r²SCAN+rVV10 run on Cl/Si(100)-(2×1) with Cl-Si-Si-Cl dimers, etch step (*Si)2(*SiCl)SiCl + HF(g) → (*Si)2SiClF + *SiHCl (HF breaking the Si-Si dimer bond), 1.18 nm² slab model (remark: its k-points omit Γ, so the gap may be too wide) finished: slab HOMO energy vs. vacuum before the reaction step = -6.21 eV, LUMO level of the slab before the etch step (E_vac = 0) = -4.71 eV
r²SCAN+rVV10 run on amorphous SiO2 with a surface Si-CH3 density of 4.1 nm⁻², etch step (*O)3Si(CH3) + HF(g) + HF(g) → (*O)2SiF(CH3) + *OH + HF(g) (HF breaking the Si-O back bond, with a second HF as the proton's relay), Si site with initial Si-O bond lengths of 1.61, 1.64 and 1.66 Å and Si-C of 1.84 Å, cleavage of the 1.66 Å bond, 1.45 nm² surface cell (remark: one patch of a glass that a learned potential made; one site of one small amorphous model) finished: slab HOMO energy vs. vacuum before the reaction step = -7.25 eV, LUMO level of the slab before the etch step (E_vac = 0) = -1.11 eV, outward dipole moment of the cell at the TS relative to the unreacted surface = -0.18 e Å
HSE06//r²SCAN+rVV10 run on HCl-dosed m-HfO2(-111), initially clean, at an uptake of 1.5 HCl nm⁻², A = 1.31 nm² per surface cell finished: valence band maximum of the slab relative to vacuum = -7.61 eV, CBM of the slab vs. vacuum = -2.01 eV
r²SCAN+rVV10 run on β-Si3N4(10-10) slab capped with 4.5 NH2/nm² and 4.5 NH/nm², etch step (*N)3Si(NH2) + HF(g) + NH3(g) → (*N)3SiF + NH3(g) + NH3(g) (HF replacing NH2, with NH3 as the proton's relay), 1.32 nm² slab model finished: slab HOMO energy vs. vacuum before the reaction step = -4.84 eV, LUMO level of the slab before the etch step (E_vac = 0) = -0.72 eV, E_HOMO − E_vac of the slab (after the step, any gaseous product desorbed) = -4.95 eV, position of the slab's lowest empty electronic level after the step and loss of any gaseous product (vacuum level set to zero) = -0.75 eV